Calculated properties

| compound | system | functional | remark | result |
|---|---|---|---|---|
| bare TiN(100) | Mo(CO)6 adsorbed on a full inhibitor layer of thiophene (bound by thiophene → C4H3S* + ½ H2; 3.9 per nm²), 1.78 nm² cell | r2SCAN+rVV10 | its electronic state is in doubt | shortest distance from the molecule's O to the surface's Ti 2.55 Å; height of the precursor's Mo above the undisturbed layer's top heavy atom 1.0 Å; net Bader charge of the adsorbed molecule -0.09 e |
| dehydrated a-SiO2 (1.4 free OH nm⁻², strained and exposed Si) | reaction O-H* + Ru(tmm)(CO)3 → O-Ru(CO)3(tmm·H)* (Ru(tmm)(CO)3 = tricarbonyl(trimethylenemethane)ruthenium) at a full inhibitor layer of butanethiol (bound by BuSH → C4H9S* + H*; 0.7 per nm²), surface cell area 1.45 nm², p = 10 Pa | transition-state theory on optB88-vdW//r2SCAN+rVV10 | not checked against measurements; from a constrained structure, not a true saddle; one patch of a glass that a learned potential made; the product can fall back, so it assumes a further step that takes 1 s; the slab has a lower form; the true top may be higher; with estimated vibrations | log10 of the net rate per site in s⁻¹, ignoring competing reactions (150 °C) -4.2; log10 of the net rate per site in s⁻¹, ignoring competing reactions (250 °C) -4.4; log10 of the net rate per site in s⁻¹, ignoring competing reactions (350 °C) -5.8 |
| clean (110) facet of W | reaction MoCl5 → MoCl5* (between the inhibitors) at a full inhibitor layer of butanethiol (bound by BuSH → C4H9S* + ½ H2; 6.1 per nm²), less one molecule per cell,, supercell area of 1.48 nm² | r2SCAN+rVV10 | not checked against measurements; the adsorbed precursor is ionized, so this holds only at about one per cell; the inhibitors move aside, over an unknown barrier; the reference layer relaxed to a lower form; the top may be a constrained point on the way into the layer | activation barrier (from the adsorbed state) 0.56 eV |
| amorphous HfO2 surface with an OH density of 6.7 nm⁻² | reaction O-H* + Hf(MeCp)2Me2 → O-Hf(MeCp)Me2* + MeCpH (Hf(MeCp)2Me2 = dimethylbis(methylcyclopentadienyl)hafnium) at a full inhibitor layer of acetylacetone (enol) (bound by Hacac + OH* → C5H7O2* + H2O; 3.3 per nm²), less one molecule per cell,, surface cell area 1.19 nm², p = 10 Pa | transition-state theory on HSE06-D3(BJ)//r2SCAN+rVV10 | not checked against measurements; from a constrained structure, not a true saddle; one patch of a glass that a learned potential made; the final products' energy is unknown; with estimated vibrations | log10 of the net rate per site in s⁻¹, ignoring competing reactions (150 °C) -41.2; log10 of the net rate per site in s⁻¹, ignoring competing reactions (250 °C) -33.9; log10 of the net rate per site in s⁻¹, ignoring competing reactions (350 °C) -28.8 |
| bare Ru(0001) | reaction [C6H17N2Si]* + CoCp2 → C5H5* + [C6H17N2Si]Co(C5H5)* (CoCp2 = bis(cyclopentadienyl)cobalt) at a full inhibitor layer of bis(dimethylamino)dimethylsilane (bound by SiMe2(NMe2)2 → SiC6H17N2* + ½ H2; 1.9 per nm²), 1.57 nm² cell, gas at 10 Pa | transition-state theory on optB88-vdW//r2SCAN+rVV10 | not checked against measurements; from a constrained structure, not a true saddle; with estimated vibrations | log10 of the rate constant of the reaction from the adsorbed state in s⁻¹ (250 °C) -13.9 |
| clean (111) facet of Cu | RuO4 adsorbed on a full inhibitor layer of isopropanol (bound by iPrOH → C3H7O* + ½ H2; 3.4 per nm²), supercell area of 1.48 nm² | transition-state theory on optB88-vdW//r2SCAN+rVV10 | not checked against measurements; the inhibitors move aside, over an unknown barrier; with estimated vibrations | Arrhenius activation energy of molecular desorption (250 °C) 2.77 eV; log10 of the rate constant of molecular desorption in s⁻¹ (150 °C) -16.0; log10 of the rate constant of molecular desorption in s⁻¹ (250 °C) -9.7; log10 of the rate constant of molecular desorption in s⁻¹ (350 °C) -5.4 |